DFT results

PBEsol ΔSCF on r2SCAN+rVV10 geometries gives a surface Al atom (bonded to 5 O, and to N of the adsorbate; 1.8 Å below the adsorbate-free surface's top heavy atom) beside intact adsorbed SiH2(NMe2)2 on a-Al2O3 functionalized with OH at 7.2 groups/nm² (θ = 0.90 nm⁻²) (remark: its lab check passed, but had no case like this; one small patch, and a learned potential made the glass; the surface is metastable, as it has a lower form) a core-level Al 2p3/2 binding-energy shift (relative to the substrate's own line) of 0.53 eV.